compound; case; method; remark; result
gaseous SeCl(OSiMe3); name: chloro(trimethylsiloxo)selenium; binary-encounter-Bethe (BEB) theory on Hartree-Fock orbitals with an ωB97M-V threshold; this method missed its lab check; peak value of the total electron ionisation cross-section Q_ion 19.5 Å²
S adsorbed on clean Ge(100)-p(2×2) with tilted dimers, 1.6 atoms/nm²; removal of one surface atom as Ge(g), 1.28 nm^2 surface supercell; HSE06//r2SCAN+rVV10; "not checked against measurements; a rebuilt layer, which a real surface needn't reach; an upper bound"; E_removal (easiest site found, any ligands from the surface) 4.33 eV